Task: estimate the DFT (PBEsol) result for the B step (close-packed, with a triangular microfacet) on the N-ended (111) surface of TiN in Fm-3m (unreconstructed, one layer high, from the vicinal (221) surface with terraces 8.6 Å wide, lowest-energy edge termination in PBEsol at midway chemical potentials, whose least coordinated atom is N with 3 neighbours, with 0.67 fewer N atoms per period than the crystal and its terraces would have).
Answer: reduction in step energy per period due to relaxation -1567 meV, number of missing neighbors within 2.53 Å per step period, in excess of those of the terraces 0.0, repeat distance along the step 2.98 Å and h_step 2.43 Å

Q: What does DFT (PBEsol) give for the step along [0001] on the (10-10) surface of Ru in P63/mmc (unreconstructed, terrace ending in a close pair of planes, one layer high, from the vicinal (6-1-50) surface with terraces 14.8 Å wide, second lowest-energy edge termination in PBEsol, whose least coordinated atom is Ru with 5 neighbours)?
A: The reduction in step energy per period due to relaxation is 386 meV, the number of missing neighbors within 3.15 Å per step period, in excess of those of the terraces is 5, the repeat distance along the step is 4.24 Å and the h_step is 2.33 Å.